| Crystal | Space group | System | Method | Remark | Result | lab value |
|---|---|---|---|---|---|---|
| ordered Cd0.25Mg0.75O | P-4m2 | - | GW (G₀W₀@r2SCAN) | - | calculated band gap 3.68 eV | - |
| Ca2Rh3Al | R-3m | - | r²SCAN | - | calculated band gap 0.00 eV | - |
| Zr2S | P6_3/mmc | -0.75% strain applied along the [0001] axis | PET-OMAD-S (machine-learned potential) | - | lowest optical phonon at the zone centre (negative if imaginary) 67.23 cm⁻¹ | - |
| Eu2O2Se | P-3m1 | - | HSE | - | volume 18.2 Å³/atom | - |
| CsRbYInO4 | P2/m | - | DFT-LDA | doubtful: it includes the strain energy of another functional's geometry | formation energy -2.41 eV/atom | - |
| Ir2PdPtO8 | Immm | - | HSE | - | calculated band gap 0.00 eV | - |
| GaN (gallium nitride) | P4_2/mnm | - | vdW-DF3-opt2 | - | calculated band gap 1.76 eV | GaN (P63mc): band gap 3.42 eV (direct) |
| Zr3CoNi2Al3 | P-62m | - | BEEF-vdW | - | volume 16.1 Å³/atom | - |
| ordered Ge0.2Si0.8 | I-4m2 | P = 0.5 GPa | HSE | - | volume 20.5 Å³/atom | - |
| AlB4N5 | Imm2 | under biaxial strain of -1% in the (001) plane | r2SCAN+D4 | - | calculated smallest direct gap 3.978 eV | - |
| Ca2CdTe2S | Immm | in the Ca2MgTe2S lattice | r²SCAN | - | mean distance to the nearest neighbour 2.872 Å; mean distance from the Cd site to its 6 nearest neighbours 2.997 Å | - |
| Ti2SiGeO8 | I-4m2 | in the Hf2SiGeO8 lattice | HSE | - | calculated smallest direct gap 3.848 eV | - |
| ZnAl2O4 spinel | Fd-3m | -1.5% uniaxial strain along [110] | PET-OMAD-S (machine-learned potential) | - | energy relative to the unstrained cell 1.913 meV/atom; uniaxial stress, positive in tension -4.240 GPa | - |
| Ba2CuAgCd2S5 | Cm | +0.75% biaxial strain in the (001) plane | GW (G₀W₀@r2SCAN) | - | calculated band gap 1.85 eV | - |
| Sc2GeSi2 | P4/mbm | - | MACE-MPA-0 (machine-learned potential) | - | volume 18.0 Å³/atom | - |
| TiWN2 | Pmm2 | - | revTPSS | doubtful: it includes the strain energy of another functional's geometry | formation energy -1.09 eV/atom | - |
| Mg3Ir2RhIn3 | P-62m | - | r²SCAN | - | formation energy -0.32 eV/atom | - |
| Cd5Mg3Se4Te4 | R3m | - | r²SCAN | - | volume 31.2 Å³/atom | - |
| Ag2ZnPbTe4 | I-42m | - | GGA-PBEsol | - | density of states within about 0.2 eV of the Fermi level 0.360 states/eV per atom | - |
| Sc2IrNi3 | R-3m | - | optB88-vdW | doubtful: it includes the strain energy of another functional's geometry | formation energy -0.69 eV/atom | - |
| Ba2Er2O5 | C2/m | - | GGA-PBEsol | - | shortest distance from O to its first shell of neighbours 2.180 Å; longest distance from O to its first shell of neighbours 3.100 Å | - |
| MnFe2Ni | I4/mmm | - | MEAM (force field) | - | bulk modulus 157 GPa | - |
| SnHfSSe3 | P3m1 | - | optB88-vdW | - | formation energy -0.90 eV/atom | - |
| ZnPb4SSe4 | Imm2 | - | r²SCAN | - | volume 27.0 Å³/atom | - |